Computed values

According to DFT-r2SCAN, NiPr<sub>3</sub> in Pnma has an atomic volume of 29.6 Å³/atom. According to DFT-r2SCAN, In<sub>3</sub>HfMg<sub>2</sub>(110) surface in P4/mmm has a surface energy γ of 0.87 J/m².